DFT results

Crystal; Symmetry; System; Functional; Result; expt.
monoclinic AuNbSe4; C2/m, No. 12; -; r2SCAN+rVV10; "density 7.71 g/cm³; energy above competing phases 123 meV/atom; cohesive energy 4.01 eV/atom; states at Fermi level 0.54 per eV per atom"; -
tetragonal HfSi3; I4/mmm, No. 139; -; DFT-r2SCAN; "density 7.05 g/cm³; energy above competing phases 389 meV/atom; cohesive energy 5.13 eV/atom; states at Fermi level 0.43 per eV per atom"; -
trigonal Ga2RuO6; P-31m, No. 162; -; DFT-r2SCAN; "density 6.29 g/cm³; energy above competing phases 114 meV/atom; cohesive energy 4.67 eV/atom; states at Fermi level 0.21 per eV per atom"; -
Fe5Mo3O12; R-3; -; r2SCAN+U; density 5.80 g/cm³; -
tetragonal ScTa3; P4/nmm, No. 129; -; DFT-r2SCAN; "density 12.37 g/cm³; energy above competing phases 103 meV/atom; cohesive energy 6.88 eV/atom; states at Fermi level 1.37 per eV per atom"; -
VCuSi; P4/nmm; -; DFT-r2SCAN; "density 6.30 g/cm³; energy above competing phases 60 meV/atom; cohesive energy 4.73 eV/atom; states at Fermi level 0.19 per eV per atom"; -
hexagonal Mn2AlC; P6_3/mmc, No. 194; -; DFT-PBEsol; "density 5.83 g/cm³; energy above competing phases -5 meV/atom; states at Fermi level 0.68 per eV per atom"; -
tetragonal KAg5Te2Se; P4_2/mnm, No. 136; -; r2SCAN+rVV10; "density 6.94 g/cm³; cohesive energy 3.06 eV/atom; states at Fermi level 0.024 per eV per atom"; -
cubic YZr3O3N3; I2_13, No. 199; -; DFT-r2SCAN; "density 5.57 g/cm³; energy above competing phases 62 meV/atom; cohesive energy 7.13 eV/atom"; -
orthorhombic CaMgGe2; Pnma, No. 62; -; DFT-r2SCAN; "density 3.75 g/cm³; energy above competing phases 156 meV/atom; cohesive energy 3.27 eV/atom; states at Fermi level 0.08 per eV per atom"; -
triclinic SrMo2Tc2O8; P1, No. 1; nonmagnetic calculation; DFT-r2SCAN; "density 5.69 g/cm³; cohesive energy 5.80 eV/atom"; -
orthorhombic MoMnSi; Pnma, No. 62; -; DFT-r2SCAN; "density 7.31 g/cm³; energy above competing phases 3 meV/atom; cohesive energy 4.87 eV/atom; states at Fermi level 0.36 per eV per atom"; -
orthorhombic Cs3SI; Cmcm, No. 63; -; DFT-r2SCAN; "density 3.53 g/cm³; energy above competing phases 46 meV/atom; cohesive energy 2.66 eV/atom"; -
monoclinic TaRh3Si; P2/m, No. 10; -; DFT-r2SCAN; "density 12.18 g/cm³; energy above competing phases 77 meV/atom; cohesive energy 6.48 eV/atom; states at Fermi level 0.40 per eV per atom"; -
Cu3As2; R32; -; r2SCAN+rVV10; "density 7.09 g/cm³; energy above competing phases 54 meV/atom; cohesive energy 3.65 eV/atom; states at Fermi level 0.55 per eV per atom"; -
ilmenite-type CuVO3; R-3, No. 148; -; r2SCAN+U+rVV10; density 5.42 g/cm³; -
tetragonal MnCoGa; I-4m2, No. 119; -; DFT-r2SCAN; "density 7.03 g/cm³; cohesive energy 3.54 eV/atom; states at Fermi level 0.345 per eV per atom"; -
Bi2Po2S; R-3m; -; r2SCAN+D4; "density 8.64 g/cm³; energy above competing phases -7 meV/atom"; -
orthorhombic Bi3NbO5; Pca2_1, No. 29; -; r2SCAN+rVV10; "density 8.25 g/cm³; energy above competing phases 99 meV/atom; cohesive energy 4.91 eV/atom; states at Fermi level 0.05 per eV per atom"; -
hexagonal BaZrSe3; P63/mmc; -; r2SCAN+rVV10; "density 5.46 g/cm³; energy above competing phases 76 meV/atom; cohesive energy 5.15 eV/atom; states at Fermi level 0.04 per eV per atom"; -
rhombohedral Li7TaMo4Tc3O24; R3, No. 146; -; r2SCAN+U; density 5.30 g/cm³; -
troilite (FeS); P-62c, No. 190; -; r2SCAN+rVV10; "density 4.92 g/cm³; energy above competing phases -28 meV/atom; cohesive energy 4.53 eV/atom"; "density = 4.76 g/cm³ (given as specific gravity); FeS (phase not stated): cohesive energy = 792 kJ/mol (heats of formation)"
monoclinic La2YRhO6; P2_1/c, No. 14; -; DFT-r2SCAN; "density 6.75 g/cm³; energy above competing phases 36 meV/atom; cohesive energy 6.49 eV/atom"; -
zinc-blende LiF; F-43m, No. 216; -; r2SCAN+rVV10; "density 2.21 g/cm³; energy above competing phases 56 meV/atom; cohesive energy 4.40 eV/atom"; "LiF (Fm-3m): cohesive energy = 849 kJ/mol (298 K, enthalpy of atomization at 25 C); LiF (rock-salt, Fm-3m): density = 2.6 g/cm³"
orthorhombic TiMo2N4; Pbcn, No. 60; -; DFT-r2SCAN; "density 6.73 g/cm³; energy above competing phases -102 meV/atom; cohesive energy 6.05 eV/atom"; -
orthorhombic Rh2IrSn; Pmmn, No. 59; -; DFT-r2SCAN; "density 14.08 g/cm³; energy above competing phases 140 meV/atom; cohesive energy 5.46 eV/atom; states at Fermi level 0.80 per eV per atom"; -
hexagonal Mg2Pd2InSb3; P6_3mc, No. 186; -; r2SCAN+rVV10; "density 6.79 g/cm³; cohesive energy 3.45 eV/atom; states at Fermi level 0.401 per eV per atom"; -
Be2CON2; Pnma; -; r2SCAN+rVV10; "density 2.31 g/cm³; energy above competing phases 84 meV/atom; cohesive energy 6.01 eV/atom"; -
monoclinic AgBi2SbO6; P2_1/c, No. 14; -; r2SCAN+rVV10; "density 8.54 g/cm³; energy above competing phases 24 meV/atom; cohesive energy 4.11 eV/atom"; -
orthorhombic Ta13Ge2; Pnnm, No. 58; nonmagnetic calculation; DFT-r2SCAN; "density 15.61 g/cm³; cohesive energy 7.55 eV/atom; states at Fermi level 0.712 per eV per atom"; -
tetragonal Zn2TiMoN4; I4/mmm, No. 139; -; DFT-r2SCAN; "density 7.03 g/cm³; energy above competing phases 325 meV/atom; cohesive energy 4.51 eV/atom; states at Fermi level 0.28 per eV per atom"; -
trigonal ordered W0.5Mo1.5N3; P-31m, No. 162; -; DFT-r2SCAN; "density 8.21 g/cm³; energy above competing phases 389 meV/atom; cohesive energy 5.50 eV/atom; states at Fermi level 0.35 per eV per atom"; -